DFT results

At the Boltzmann equation in the hybrid HSE06 level, IrRhAg2S4 [#164] (temperature: 300) shows an orientationally averaged κph at T = 300 K from the BTE with HSE06 force constants of 28.31 W m⁻¹ K⁻¹, a lowest principal lattice thermal conductivity κ_lat at T = 300 K with the HSE06 hybrid functional of 20.46 W m⁻¹ K⁻¹, a κ_lat anisotropy (most conductive over least conductive direction) at T = 300 K in HSE06 of 1.6, a HSE06 average phonon linewidth-to-frequency ratio at 300 K of 1.4 % and a fractional contribution of the wave-like channel to κph at T = 300 K (BTE, HSE06 force constants) of 0.27 %.
According to Boltzmann equation in the hybrid HSE06, Ni2GeO4 [Fd-3m] (temperature: 300) (remark: without scattering by spins) has an orientationally averaged κph at T = 300 K from the BTE with HSE06 force constants of 33.67 W m⁻¹ K⁻¹, a κL along the lowest-κ direction at 300 K (HSE06, BTE) of 33.67 W m⁻¹ K⁻¹ and a κL anisotropy (max/min) at 300 K from the HSE06 phonon BTE of 1.00.
At the Boltzmann equation in the hybrid HSE06 level, Cu7Ba5K7O12 [#8] (temperature: 300) shows an orientationally averaged κph at T = 300 K from the BTE with HSE06 force constants of 1.37 W m⁻¹ K⁻¹, a κL along the lowest-κ direction at 300 K (HSE06, BTE) of 1.31 W m⁻¹ K⁻¹, a κL anisotropy (max/min) at 300 K from the HSE06 phonon BTE of 1.10, a HSE06 average phonon linewidth-to-frequency ratio at 300 K of 4.3 % and a HSE06 coherence fraction κC/(κP + κC) at 300 K of 25 %.
At the Boltzmann equation in the hybrid HSE06 level, CuLiO2 [#176] (temperature: 300) shows an orientationally averaged κph at T = 300 K from the BTE with HSE06 force constants of 25.62 W m⁻¹ K⁻¹, a κL along the lowest-κ direction at 300 K (HSE06, BTE) of 2.49 W m⁻¹ K⁻¹, a κL anisotropy (max/min) at 300 K from the HSE06 phonon BTE of 28.88, an average phonon linewidth-to-frequency ratio at 300 K from the Boltzmann transport equation with HSE06 of 1.97 % and a fractional contribution of the wave-like channel to κph at T = 300 K (BTE, HSE06 force constants) of 1.62 %.